rhodium metal (No. 225), freestanding 1.32-nm-thick (111)-oriented thin film, 6 ML, T = 300 K, I ∥ [10-1]; RPBE on rescaled r2SCAN geometries (remark: not checked against measurements; functionals differ widely on its moments); G_ball/W (ΔEF = -0.2 eV): 33.9 G₀/nm; G_ball/W (ΔEF = -0.1 eV): 33.4 G₀/nm; G_ball/W (ΔEF = +0.1 eV): 30.1 G₀/nm; G_ball/W (ΔEF = +0.2 eV): 30.3 G₀/nm